DFT results

Task: estimate the RPBE ΔSCF on r²SCAN+rVV10 geometries result for a surface Ru atom (bonded to H and 9 Ru; 1.2 Å below the adsorbate-free surface's top heavy atom) beside intact adsorbed AlH3(NMe3) on 0.25 ML O(hcp)/Ru(0001)-(2×2) (coverage 0.99 per nm²) (remark: its lab check passed, but had no case like this; at best metastable, as a reacted form is lower).
Answer: Ru 3d5/2 binding energy (referenced to the Fermi level, calibrated to one measured line) 279.68 eV and Ru 3d5/2 CLS relative to the substrate component -0.31 eV

Q: What does PBEsol ΔSCF on r²SCAN+rVV10 geometries give for a surface Ru atom (bonded to 6 Al and 4 Ru, and to S of the adsorbate; 0.1 Å above the adsorbate-free surface's top heavy atom; one of 2 alike) beside intact adsorbed H2S on bare RuAl(110) surface (coverage 1.00 per nm²) (remark: its lab check passed, but had no case like this; its calibration, in a metal, may not carry over; at best metastable, as a reacted form is lower)?
A: The Ru 3d5/2 binding energy (referenced to the Fermi level, calibrated to one measured line) is 278.84 eV.